HSE06 on r2SCAN geometries gives a Ga atom (bonded to 4 O; 3.88 Å from the defect) at an O vacancy holding one H (charge +1; as H on metal; the missing O was bonded to 2 In and 1 Ga; nearest metals Ga at 1.7 Å, In at 2.0 Å, In at 2.4 Å, Ga at 3.3 Å and Zn at 3.8 Å) in amorphous InGaZnO₄ with a low mass density of 4.75 g cm⁻³ (remark: such values missed their lab check; a learned potential made the glass) a nuclear quadrupole coupling constant C_Q of ⁷¹Ga of 23.0 MHz. HSE06 on r2SCAN geometries gives a Ga atom (bonded to 4 O; 3.70 Å from the defect) at an O vacancy (charge 0; the missing O was bonded to 3 Ga; nearest metals Ga at 1.7 Å, Ga at 1.9 Å, Ga at 3.1 Å, Ga at 3.2 Å and Ga at 3.7 Å) in amorphous Ga2O3 (remark: such values missed their lab check; a learned potential made the glass; includes a lasting rearrangement of the glass; the sign means little, as η is near 1) a nuclear quadrupole coupling constant C_Q of ⁷¹Ga of 18.1 MHz.